DFT results

r2SCAN run on low-density a-InGaZnO4 (ρ = 5.24 g/cm³), O atom (bonded to 1 In, 1 Ga and 1 Zn; 3.35 Å from the defect) at interstitial H (charge -1; as H on metal; nearest metals Zn at 1.7 Å, Zn at 1.8 Å, Zn at 2.9 Å, In at 3.0 Å and Ga at 3.6 Å) (remark: not checked against measurements; a learned potential made the glass; usually not the lowest form at this charge; includes a lasting rearrangement of the glass; without the cell's charged background, about 0.2 eV higher per unit of positive charge; with the core hole its sign may differ) finished: initial-state contribution to the O 1s binding energy shift from the average over O atoms in the defect-free film = -0.10 eV, initial-state chemical shift of the O 1s XPS binding energy from the same atom's defect-free value = 0.01 eV